Calculated properties

According to GW (G0W0 from PBE), ordered Ga₀.₅Al₀.₅N (space group P3m1) has a computed smallest direct gap of 4.064 eV.
At the MACE-MPA-0 (machine-learned potential) level, GdSi₄Y (space group I4̄m2) (remark: without LO-TO splitting) shows a highest zone-center phonon of 414 cm⁻¹.
According to DFT (PBE), CCr₃Fe₃ (space group Fd3̄m) has a lattice constant a of 10.51 Å.
At the MACE-MPA-0 (machine-learned potential) level, BaO₂SSn (space group P4/mmm) (remark: without LO-TO splitting) shows a highest zone-center phonon of 365 cm⁻¹.